Simulation summary

InMe3 adsorbed on fluorinated wurtzite ZnO(0001), with 5.6 bridging F per nm² (coverage 0.92 per nm², intact) was studied in rev-vdW-DF2//r2SCAN+rVV10 (remark: not checked against measurements; the slab has an unscreened polarization field; at best metastable, as a reacted form is lower in r2SCAN+rVV10; a bond of the surface opens), where its adsorption energy E_ads (negative = exothermic) equals -1.14 eV.